Computed values

bare Mo(110), C atom (in CH3; bonded to 3 H, and to 3 Mo of the surface) of reacted ZnMe2 (split into CH3Zn (on Mo) and CH3 (on Mo)), coverage 0.89 per nm² by r2SCAN+rVV10 (remark: other products may be lower) => shortest C-H bond distance 1.11 angstrom, maximum bond distance r_max(C–H) 1.12 angstrom, shortest C–Mo_surf bond distance 2.28 angstrom, maximum C–Mo bond distance to the substrate 2.43 angstrom, vertical position with respect to the top non-H surface atom prior to adsorption 1.8 angstrom
Ru(0001) surface with a monolayer of hydrogen adsorbed at fcc hollow sites, C atom (in C12H33HfN4, which has no bond to the surface; bonded to 3 H and N; C-N 1.45 Å; one of 3 alike) of reacted Hf(NEtMe)4 (turned into C12H33HfN4 (with H from the slab, with no bond to the surface)), adsorbed at an areal density of 0.63/nm² by r2SCAN+rVV10 (remark: other products may be lower) => shortest C-H bond distance 1.09 angstrom, maximum bond distance r_max(C–H) 1.10 angstrom, vertical position with respect to the top non-H surface atom prior to adsorption 7.3 angstrom
ZrO2(001) (monoclinic, hydroxylated, bridging OH at 7.5 nm⁻²), C atom (in C12H29N3Ta; bonded to 2 H, N and C; one of 4 alike) of the adsorbed product of the step O-H* + Ta(NtBu)(NEt2)3 → O-Ta(NtBu)(NEt2)2* + HNEt2, adsorbed at an areal density of 0.93/nm² by r2SCAN+rVV10 (remark: the product may have lower forms) => shortest C-H bond distance 1.09 angstrom, maximum bond distance r_max(C–H) 1.10 angstrom, length of the C–N bond 1.47 angstrom, C–C bond length 1.52 angstrom, vertical position with respect to the top non-H surface atom prior to adsorption 3.9 angstrom
HfO2(001) (monoclinic, hydroxylated, bridging OH at 7.6 nm⁻²), C atom (in C9H17N2Zr; bonded to 3 H, N and Zr) of the adsorbed product of the step O-H* + ZrCp(NMe2)3 → O-Zr(C5H5)(NMe2)2* + HNMe2, adsorbed at an areal density of 0.95/nm² by r2SCAN+rVV10 (remark: the product may have lower forms) => shortest C-H bond distance 1.09 angstrom, maximum bond distance r_max(C–H) 1.13 angstrom, length of the C–N bond 1.46 angstrom, length of the C–Zr bond 2.67 angstrom, vertical position with respect to the top non-H surface atom prior to adsorption 1.7 angstrom
Si(100)-(2×1), with one OH and one H on each dimer, and every OH on the same side of the row, C atom (in a molecule with no bond to the surface; bonded to 3 H and N; one of 2 alike) of intact adsorbed HNMe2, coverage 0.85 per nm² by r2SCAN+rVV10 (remark: the surface is metastable, as it has a lower form) => shortest C-H bond distance 1.09 angstrom, maximum bond distance r_max(C–H) 1.10 angstrom, length of the C–N bond 1.46 angstrom, vertical position with respect to the top non-H surface atom prior to adsorption 1.4 angstrom
bare In0.5Ga0.5As(110), C atom (in C2H6Ga; bonded to 3 H and Ga; one of 2 alike) of reacted GaMe3 (split into C2H6Ga (on As) and CH3 (on Ga)), coverage 0.69 per nm² by r2SCAN+rVV10 (remark: the alloy is an ordered stand-in; other products may be lower) => shortest C-H bond distance 1.09 angstrom, maximum bond distance r_max(C–H) 1.10 angstrom, length of the C–Ga bond 1.95 angstrom, vertical position with respect to the top non-H surface atom prior to adsorption 1.8 angstrom
α-cristobalite SiO2(101) surface with 4.9 single silanol groups per nm², C atom (in a molecule with no bond to the surface; bonded to 2 H, N and C; one of 2 alike) of intact adsorbed HNEt2, adsorbed at an areal density of 0.61/nm² by r2SCAN+rVV10 (remark: at best metastable, as a reacted form is lower) => shortest C-H bond distance 1.09 angstrom, maximum bond distance r_max(C–H) 1.10 angstrom, length of the C–N bond 1.47 angstrom, C–C bond length 1.51 angstrom, vertical position with respect to the top non-H surface atom prior to adsorption 1.8 angstrom